CFN [I4mm] / PBEsol+D3+SOC / theoretical minimum vertical band gap: 6.190 eV